1. Mn (Fm-3m, No. 225), neutral native Mn interstitial, 27-atom simulation cell: PBE D(E) averaged from about 0.4 eV below to about 0.4 eV above E_F 1.237 states/eV per atom, spin polarization around the Fermi energy 4.86 %, M_tot per cell 2.338 Bohr magnetons, maximum local spin moment 1.913 Bohr magnetons
2. lithium arsenide Li3As (Pm-3m, No. 221), (111) surface plane, slab thickness = 4.5 Å: RPBE ionization energy 4.0 eV
3. gold antimonide Au5Sb (R32, No. 155): r²SCAN+D4 D(E) averaged from about 0.4 eV below to about 0.4 eV above E_F 0.262 states/eV per atom
4. tin magnesium oxide SnMgO2 (P2_1/m, No. 11), (010) surface plane, slab thickness = 7.0 Å: r²SCAN ionization energy 4.7 eV
5. CdCl2-type CdBr2, neutral native Br interstitial, 36-atom simulation cell: HSE06 calculated energy of the lowest unoccupied state relative to the highest occupied state 1.587 eV, M_tot per cell 1 Bohr magnetons, maximum local spin moment 0.412 Bohr magnetons
6. BeO (P42/mnm), neutral O vacancy, 32-atom cell: r²SCAN average outward relaxation of the first-neighbor shell around the defect -0.044 angstrom, maximum host-atom displacement Δr_max 0.059 angstrom
7. Nb-Co-Sn-Pb compound Nb4Co4SnPb3 (P-43m, No. 215): PBEsol (remark: doubtful) hole effective mass (harmonic mean over directions) 1.262 m_e
8. CdCl2 (R-3m), sheet, 1 layer: rev-vdW-DF2 electron affinity 4.3 eV
9. ordered Sn0.25Ge0.75 (P-4m2, No. 115): PBE D(E) averaged from about 0.4 eV below to about 0.4 eV above E_F 0.086 states/eV per atom, enthalpy of mixing ΔH_mix with respect to pure Fd-3m germanium and Fd-3m tin 41.84 meV/atom
10. BiSbSeTe2 (C2/m, No. 12), sheet, 2L: HSE06@PBE calculated minimum direct band gap 0.748 eV
11. Mg2ZnCl6, Se substituting for Cl (next to 1 Mg and 2 Zn) in a sheet, 1 in 18: MACE-MPA-0 (machine-learned potential) energy of substitution 2.0 eV
12. Nb2Se3 (P21/m), (010) surface, 6.9 Å film: r²SCAN+D3(BJ)-ATM D(E) averaged from about 0.2 eV below to about 0.2 eV above E_F 0.334 states/eV per atom
13. titanium bromide TiBr3 (P-1, No. 2): SevenNet-0 (machine-learned potential) (remark: doubtful: it includes the strain energy of another functional's geometry) ΔH_f -1.4 eV per atom; vs measured: TiBr3 (phase not stated): formation enthalpy = -548.5 kJ/mol, or -1.421 eV/atom (298 K)
14. HfSiO4 (I41/amd), P substituting for O, 1 in 24: PBE energy of substitution 8.4 eV
15. CdSeO3 (Pnma, No. 62): r²SCAN (remark: doubtful: it includes the strain energy of another functional's geometry) ΔH_f -1.1 eV per atom; vs measured: CdSeO3 (phase not stated): formation enthalpy = -576.6 kJ/mol (298 K)
16. lanthanum manganese silicide LaMnSi2 (Cmcm, No. 63), (001) surface plane, slab thickness = 6.0 Å: PBEsol D(E) averaged from about 0.2 eV below to about 0.2 eV above E_F 0.586 states/eV per atom, spin polarization around the Fermi energy -19.70 %, maximum local spin moment 2.639 Bohr magnetons